Calculated properties

[PBEsol] Si: the Si(001) surface with 3 Ge and 2 H added, and 1 Si removed, structure 663b38: energy referenced to the starting point = 0.34 eV